compound	case	functional	remark	result
Ti-site Mg in amorphous TiB2	mean value over the sites sampled	PBEsol on r2SCAN geometries	not checked against measurements; a learned potential made the glass; other atoms move most in some hops; some hops end in hardly any well; sites were chosen for an easy hop of the host's atom	barrier to hop into a neighbouring Ti vacancy 0.74 eV; activation energy of the vacancy hop relative to Ti's own (barrier difference less binding) -1.14 eV
B on Ti's site in amorphous TiSi	mean over sites	RPBE on r2SCAN geometries	not checked against measurements; a learned potential made the glass; sites were chosen for an easy hop of the host's atom	barrier to hop into a neighbouring Ti vacancy 1.05 eV